Crystal & Space group & Functional & Magnetic moment [μ_B/atom] \\
\hline
PuPd & #62 & r2SCAN & 2.8 \\
Ba$_{6}$InGe$_{2}$ & #71 & r2SCAN & 0.2 \\
Y$_{2}$Fe$_{12}$As$_{7}$ & #174 & r2SCAN & 0.0 \\
monoclinic US2Br2 & C2/m, no. 12 & r2SCAN+rVV10 & 0.0 \\
VFeCoRu & #47 & r2SCAN & 1.4 \\
Sc$_{2}$Ni$_{9}$Sn & #123 & r2SCAN & 0.1 \\
TlPbCeCl$_{6}$ & #163 & r2SCAN+U & 0.1 \\
Lu$_{2}$Co$_{7}$ & #166 & r2SCAN & 1.2 \\